At the MN12-SX level, Zr2RhHg (P4/mmm, no. 123) shows an average DOS within approximately ±0.2 eV of the Fermi level of 0.823 states/eV per atom.